First-principles data

Q: What does DFT-r2SCAN give for SrHfSi2O7 [P21/c]?
A: The Bader volume averaged over Sr sites is 17.6 Å^3, the Bader volume averaged over Hf sites is 9.9 Å^3, the Bader volume averaged over Si sites is 2.8 Å^3 and the Bader volume averaged over O sites is 16.1 Å^3.

Q: What does r2SCAN+U give for Li2CrO2 [Immm]?
A: The Bader volume averaged over Li sites is 2.9 Å^3, the Bader volume averaged over Cr sites is 14.2 Å^3 and the Bader volume averaged over O sites is 15.1 Å^3.

Task: estimate the DFT-r2SCAN result for LaPt4Zn2Al [R-3m].
Answer: Bader volume averaged over La sites 21.3 Å^3, Bader volume averaged over Pt sites 22.6 Å^3, Bader volume averaged over Zn sites 11.8 Å^3 and Bader volume averaged over Al sites 4.7 Å^3

Q: What does DFT-r2SCAN give for Ag2ClF [Cmce]?
A: The Bader volume averaged over Ag sites is 20.4 Å^3, the Bader volume averaged over Cl sites is 24.5 Å^3 and the Bader volume averaged over F sites is 14.2 Å^3.

Q: What does DFT-r2SCAN give for Ti4InGaC2 [P-6m2]?
A: The Bader volume averaged over Ti sites is 9.9 Å^3, the Bader volume averaged over In sites is 25.5 Å^3, the Bader volume averaged over Ga sites is 22.4 Å^3 and the Bader volume averaged over C sites is 13.4 Å^3.

Task: estimate the r2SCAN+rVV10 result for CsRbAu2Se2 [Amm2].
Answer: Bader volume averaged over Cs sites 36.1 Å^3, Bader volume averaged over Rb sites 28.7 Å^3, Bader volume averaged over Au sites 32.8 Å^3 and Bader volume averaged over Se sites 34.4 Å^3

Q: What does DFT-r2SCAN give for CsAl(SO4)2 [P-3m1]?
A: The Bader volume averaged over Cs sites is 35.6 Å^3, the Bader volume averaged over Al sites is 3.1 Å^3, the Bader volume averaged over S sites is 3.4 Å^3 and the Bader volume averaged over O sites is 15.8 Å^3.

Q: What does r2SCAN+rVV10 give for K6Au2I3Cl [C2/m]?
A: The Bader volume averaged over K sites is 22.3 Å^3, the Bader volume averaged over Au sites is 52.1 Å^3, the Bader volume averaged over I sites is 59.5 Å^3 and the Bader volume averaged over Cl sites is 42.3 Å^3.

Task: estimate the DFT-r2SCAN result for Ta2CuAu [P4mm].
Answer: Bader volume averaged over Ta sites 16.5 Å^3, Bader volume averaged over Cu sites 13.0 Å^3 and Bader volume averaged over Au sites 18.9 Å^3

Q: What does DFT-r2SCAN give for Tm3Ni6Si2 [Im-3m]?
A: The Bader volume averaged over Tm sites is 15.5 Å^3, the Bader volume averaged over Ni sites is 13.3 Å^3 and the Bader volume averaged over Si sites is 16.2 Å^3.

Q: What does DFT-r2SCAN give for Ba3Ir4In4 [I-43m]?
A: The Bader volume averaged over Ba sites is 27.7 Å^3, the Bader volume averaged over Ir sites is 25.0 Å^3 and the Bader volume averaged over In sites is 25.4 Å^3.

Task: estimate the r2SCAN+rVV10 result for WOTe7Cl5 [Pcca].
Answer: Bader volume averaged over W sites 11.2 Å^3, Bader volume averaged over O sites 13.8 Å^3, Bader volume averaged over Te sites 33.9 Å^3 and Bader volume averaged over Cl sites 30.0 Å^3